First-principles data

adsorption of NF3 on fluorinated anatase TiO2(101) bearing 5.2 terminal and 5.2 bridging F per nm², 0.86 intact molecules per nm²
functional: r²SCAN+rVV10
shortest non-bonded adsorbate N to surface Ti distance: 3.81 Å
largest adsorption-induced change in F-N bond length: -0.005 Å